First-principles data

formula	space group	functional	11 component of the elastic stiffness tensor in Voigt notation [GPa]	12 component of the elastic stiffness tensor in Voigt notation [GPa]	13 component of the elastic stiffness tensor in Voigt notation [GPa]	22 component of the elastic stiffness tensor in Voigt notation [GPa]	23 component of the elastic stiffness tensor in Voigt notation [GPa]	33 component of the elastic stiffness tensor in Voigt notation [GPa]
AgMg3Ca	No. 65	r2SCAN	73.2	16.0	38.0	62.4	29.8	58.7